With DFT-PBEsol, we obtain for AgAuIn2 [P-3m1, no. 164] a stiffness matrix element C44 of 34.40 GPa, an intraband plasma frequency ωp (isotropic average) of 7.859 eV, a free-carrier plasma energy in the ab plane of 8.209 eV, a Drude plasma frequency for light polarized along c of 7.109 eV, an orientation-averaged ρλ product of 9.216 10⁻¹⁶ Ω m² and an in-plane ρ0 × λ (⊥ c) of 8.774 10⁻¹⁶ Ω m². Calculations on CdZn6O7 [R3m, no. 160] with PET-OMAD-S (machine-learned potential) yield a stiffness matrix element C44 of 27.49 GPa, a ν (Hill average) of 0.384, a speed of sound (longitudinal, polycrystalline) of 5.513 km/s, a transverse acoustic velocity vT in polycrystalline form of 2.396 km/s and a θD^el of 348.8 K. Calculations on LaTiSi3 [P63/mmc] with DFT-PBEsol yield a stiffness matrix element C44 of 75.89 GPa, a ν (Hill average) of 0.209, a speed of sound (longitudinal, polycrystalline) of 6.666 km/s, a transverse acoustic velocity vT in polycrystalline form of 4.045 km/s and a θD^el of 501.7 K. Calculations on In2S2Se [R-3m] with rVV10 yield a stiffness matrix element C44 of 16.23 GPa and a ν (Hill average) of 0.270. With SevenNet-l3i5 (machine-learned potential), we obtain for TiAu2Cu [P4mm, no. 99] a stiffness matrix element C44 of 32.52 GPa and a ν (Hill average) of 0.436. Calculations on Li2ZnSiS4 [I-42m, no. 121] with PET-OMAD-S (machine-learned potential) yield a stiffness matrix element C44 of 18.63 GPa, a ν (Hill average) of 0.311, a speed of sound (longitudinal, polycrystalline) of 5.417 km/s, a transverse acoustic velocity vT in polycrystalline form of 2.835 km/s and a θD^el of 355.3 K. With PET-OMat-S (machine-learned potential), we obtain for Cs2SrCl4 [I4/mmm, no. 139] a stiffness matrix element C44 of 5.24 GPa, a ν (Hill average) of 0.295, a speed of sound (longitudinal, polycrystalline) of 3.024 km/s, a transverse acoustic velocity vT in polycrystalline form of 1.630 km/s and a θD^el of 157.4 K. With MACE-MPA-0 (machine-learned potential), we obtain for YAlN2 [P3m1, no. 156] a stiffness matrix element C44 of 20.39 GPa, a ν (Hill average) of 0.385, a speed of sound (longitudinal, polycrystalline) of 6.334 km/s, a transverse acoustic velocity vT in polycrystalline form of 2.738 km/s and a θD^el of 378.1 K. Calculations on Sc2RuNi [P4/mmm, no. 123] with SevenNet-0 (machine-learned potential) yield a stiffness matrix element C44 of 20.95 GPa, a ν (Hill average) of 0.416, a speed of sound (longitudinal, polycrystalline) of 4.882 km/s, a transverse acoustic velocity vT in polycrystalline form of 1.849 km/s and a θD^el of 246.0 K. Calculations on CsCaAt3 [P6_3/mmc, no. 194] with DFT-PBEsol yield a stiffness matrix element C44 of -2.33 GPa. Calculations on LiRuCl6 [R-3, no. 148] with DFT-PBEsol (remark: not the ground state) yield a stiffness matrix element C44 of 10.95 GPa, a maximum site-projected spin moment of 1.544 μB, a ν (Hill average) of 0.240, a speed of sound (longitudinal, polycrystalline) of 3.198 km/s, a transverse acoustic velocity vT in polycrystalline form of 1.870 km/s and a θD^el of 222.7 K. Calculations on TaRh2Zn [I4/mmm, no. 139] with PET-OMat-S (machine-learned potential) yield a stiffness matrix element C44 of 103.8 GPa, a ν (Hill average) of 0.333, a speed of sound (longitudinal, polycrystalline) of 5.027 km/s, a transverse acoustic velocity vT in polycrystalline form of 2.518 km/s and a θD^el of 341.9 K. Calculations on MgHfPtZn [F-43m] with DFT-PBEsol yield a stiffness matrix element C44 of 80.23 GPa, a ν (Hill average) of 0.336, a speed of sound (longitudinal, polycrystalline) of 4.162 km/s, a transverse acoustic velocity vT in polycrystalline form of 2.069 km/s and a θD^el of 270.8 K. With PET-MAD-S 1.6 (machine-learned potential), we obtain for KCdF2Br [P4/mmm] a stiffness matrix element C44 of 6.81 GPa and a ν (Hill average) of 0.334. With PET-OMat-S (machine-learned potential), we obtain for Ti6SnTe2 [P-62m, no. 189] a stiffness matrix element C44 of 40.65 GPa, a ν (Hill average) of 0.364, a speed of sound (longitudinal, polycrystalline) of 4.887 km/s, a transverse acoustic velocity vT in polycrystalline form of 2.259 km/s and a θD^el of 283.8 K. With DFT-PBEsol, we obtain for Cu3PSe4 [I-42m] a stiffness matrix element C44 of 39.33 GPa, a ν (Hill average) of 0.334, a speed of sound (longitudinal, polycrystalline) of 4.514 km/s, a transverse acoustic velocity vT in polycrystalline form of 2.252 km/s and a θD^el of 276.3 K. Calculations on Hg2SnSiAs4 [I-4, no. 82] with PET-OMAD-S (machine-learned potential) yield a stiffness matrix element C44 of 31.65 GPa, a ν (Hill average) of 0.320, a speed of sound (longitudinal, polycrystalline) of 3.674 km/s, a transverse acoustic velocity vT in polycrystalline form of 1.892 km/s and a θD^el of 213.1 K. With PET-OMat-S (machine-learned potential), we obtain for CaRuCu2 [R3m, no. 160] a stiffness matrix element C44 of 9.80 GPa and a ν (Hill average) of 0.310. With SevenNet-l3i5 (machine-learned potential), we obtain for In2Sc2Zr [I4/mmm, no. 139] (remark: doubtful: the cell is unstable against strain in DFT) a stiffness matrix element C44 of 2.24 GPa and a ν (Hill average) of 0.431. With PET-OMAD-S (machine-learned potential), we obtain for Ca2MgH6 [P-3m1] a stiffness matrix element C44 of 48.04 GPa, a ν (Hill average) of 0.199, a speed of sound (longitudinal, polycrystalline) of 7.112 km/s, a transverse acoustic velocity vT in polycrystalline form of 4.360 km/s and a θD^el of 663.9 K. Calculations on In6NP4As [R3] with GFN1-xTB (tight binding) yield a stiffness matrix element C44 of 18.20 GPa, a ν (Hill average) of 0.331, a Vickers hardness (empirical model) of 3.445 GPa, a speed of sound (longitudinal, polycrystalline) of 4.252 km/s, a transverse acoustic velocity vT in polycrystalline form of 2.136 km/s and a θD^el of 244.0 K. Calculations on CsAg2ScP2O8 [P-3m1] with SevenNet-l3i5 (machine-learned potential) yield a stiffness matrix element C44 of 39.66 GPa, a ν (Hill average) of 0.286, a speed of sound (longitudinal, polycrystalline) of 5.006 km/s, a transverse acoustic velocity vT in polycrystalline form of 2.742 km/s and a θD^el of 373.6 K. Calculations on CaMg2NP [P4/mmm, no. 123] with PET-OMat-S+D3(BJ) (machine-learned potential) yield a stiffness matrix element C44 of 57.17 GPa, a ν (Hill average) of 0.192, a speed of sound (longitudinal, polycrystalline) of 8.049 km/s, a transverse acoustic velocity vT in polycrystalline form of 4.972 km/s and a θD^el of 645.8 K. Calculations on CrNi3Zn2 [P4/mmm, no. 123] with PET-OMat-S (machine-learned potential) yield a stiffness matrix element C44 of 107.6 GPa, a ν (Hill average) of 0.304, a speed of sound (longitudinal, polycrystalline) of 5.587 km/s, a transverse acoustic velocity vT in polycrystalline form of 2.966 km/s and a θD^el of 434.8 K. With Stillinger-Weber (force field), we obtain for Cd6S5Se [P3m1, no. 156] a stiffness matrix element C44 of 36.97 GPa, a ν (Hill average) of 0.229, a speed of sound (longitudinal, polycrystalline) of 4.745 km/s, a transverse acoustic velocity vT in polycrystalline form of 2.815 km/s and a θD^el of 316.1 K. Calculations on Al2SnSe [I-42d, no. 122] with PET-OMAD-S (machine-learned potential) yield a stiffness matrix element C44 of 27.73 GPa, a ν (Hill average) of 0.299, a speed of sound (longitudinal, polycrystalline) of 4.469 km/s, a transverse acoustic velocity vT in polycrystalline form of 2.392 km/s and a θD^el of 266.3 K. Calculations on W2Se3Te [P-6m2] with PET-OMAD-S+D3(BJ) (machine-learned potential) yield a stiffness matrix element C44 of 31.15 GPa and a ν (Hill average) of 0.222. With DFT-PBEsol, we obtain for Au3TaSe4 [P-43m] a stiffness matrix element C44 of 14.17 GPa, a ν (Hill average) of 0.284, a speed of sound (longitudinal, polycrystalline) of 2.663 km/s, a transverse acoustic velocity vT in polycrystalline form of 1.463 km/s and a θD^el of 161.5 K. Calculations on CaMgS2 [R-3m, no. 166] with PET-OMAD-S (machine-learned potential) yield a stiffness matrix element C44 of 45.64 GPa, a ν (Hill average) of 0.245, a speed of sound (longitudinal, polycrystalline) of 6.740 km/s, a transverse acoustic velocity vT in polycrystalline form of 3.918 km/s and a θD^el of 479.0 K. With PET-OMAD-S (machine-learned potential), we obtain for MgLaCuP2 [P3m1, no. 156] a stiffness matrix element C44 of 35.05 GPa, a ν (Hill average) of 0.303, a speed of sound (longitudinal, polycrystalline) of 5.078 km/s, a transverse acoustic velocity vT in polycrystalline form of 2.699 km/s and a θD^el of 331.2 K. Calculations on InAl4P4Sb [R3m, no. 160] with PET-MAD-S 1.6+D3(BJ) (machine-learned potential) yield a stiffness matrix element C44 of 33.64 GPa, a ν (Hill average) of 0.280, a Vickers hardness (empirical model) of 5.533 GPa, a speed of sound (longitudinal, polycrystalline) of 5.933 km/s, a transverse acoustic velocity vT in polycrystalline form of 3.280 km/s and a θD^el of 383.5 K. With PET-OMat-S (machine-learned potential), we obtain for TiMoN [P4/mmm, no. 123] a stiffness matrix element C44 of 76.38 GPa, a ν (Hill average) of 0.348, a speed of sound (longitudinal, polycrystalline) of 7.005 km/s, a transverse acoustic velocity vT in polycrystalline form of 3.378 km/s and a θD^el of 492.4 K.